DFT results

Crystal	Theory	Mean Ag Bader volume [Å^3]	Mean Mg Bader volume [Å^3]	Mean In Bader volume [Å^3]	Mean F Bader volume [Å^3]
Ag<sub>2</sub>MgInF<sub>7</sub> weberite	r²SCAN	20.0	4.4	11.2	14.1